Task: estimate the PET-OMat-S (machine-learned potential) result for the (112̄0) face of lanthanum zirconium nickel germanide LaZrNi₂Ge₂ (P3̄m1, #164) (film thickness 6.3 Å).
Answer: surface formation energy 1.41 J/m^2

Q: What does DFT-PBEsol give for the (10-11) surface of Tb2O3 (P-3m1) (8.3 Å film)?
A: The surface formation energy is 1.45 J/m^2.

Q: What does rev-vdW-DF2 give for the (11-20) surface of Nb4AlGeC2 (P-6m2) (4.7 Å film) (remark: doubtful: it includes the strain energy of another functional's geometry)?
A: The surface formation energy is 2.58 J/m^2.

Task: estimate the r2SCAN+D3(BJ)-ATM result for the (112̄0) face of magnesium scandium nitride MgSc₂N (P6₃/mmc, #194) (film thickness 4.8 Å) (remark: doubtful: it includes the strain energy of another functional's geometry).
Answer: surface formation energy 1.60 J/m^2

Q: What does DFT-r2SCAN give for the (110) face of calcium platinum arsenide CaPtAs (Pmc2₁, #26) (film thickness 7.8 Å)?
A: The surface formation energy is 1.18 J/m^2.

Q: What does DFT-r2SCAN give for the (110) surface of Mg4RhNi (P4/mmm) (6.6 Å film)?
A: The surface formation energy is 1.32 J/m^2.

Q: What does GAM give for the (101) face of Zr₂Sn intermetallic (I4/mmm, #139) (film thickness 13.8 Å) (remark: doubtful: it includes the strain energy of another functional's geometry)?
A: The surface formation energy is 2.09 J/m^2.

Task: estimate the DFT-PBEsol result for the (100) surface of SrPtAl2Si (I4mm) (10.5 Å film).
Answer: surface formation energy 1.23 J/m^2

Q: What does DFT-r2SCAN give for the (11-20) surface of Zr4C3P (R-3m) (5.1 Å film)?
A: The surface formation energy is 2.90 J/m^2.

Task: estimate the r2SCAN+rVV10 result for the (100) face of mercury zinc sulfide Hg₂Zn₃S₅ (Imm2, #44) (film thickness 7.8 Å) (remark: doubtful: it includes the strain energy of another functional's geometry).
Answer: surface formation energy 0.50 J/m^2

Task: estimate the DFT-PBEsol result for C₂ScSe₂Y₃ (112̄0) (P3m1, #156) (film thickness 9.1 Å).
Answer: surface formation energy 1.44 J/m^2

Q: What does DFT-HSE06 give for the (010) surface of BaAs3 (P21/c) (11.7 Å film) (remark: doubtful: it includes the strain energy of another functional's geometry)?
A: The surface formation energy is 0.47 J/m^2.

Task: estimate the SCAN+rVV10 result for Ba₂Li₂PSb (112̄0) (P6̄m2, #187) (film thickness 4.7 Å) (remark: doubtful: it includes the strain energy of another functional's geometry).
Answer: surface formation energy 0.62 J/m^2

Task: estimate the r2SCAN+SOC result for the (001) surface of Pu (Fddd) (10.5 Å film) (remark: doubtful: it includes the strain energy of another functional's geometry).
Answer: surface formation energy 2.26 J/m^2

Q: What does HISS give for the (100) face of palladium aluminum germanide Pd₇AlGe₂ (I4/mmm, #139) (film thickness 8.0 Å) (remark: doubtful: it includes the strain energy of another functional's geometry)?
A: The surface formation energy is 1.25 J/m^2.

Task: estimate the DFT (LDA) result for the (100) surface of Hf2Co2Au (P4/mbm) (6.9 Å film) (remark: doubtful: it includes the strain energy of another functional's geometry).
Answer: surface formation energy 2.57 J/m^2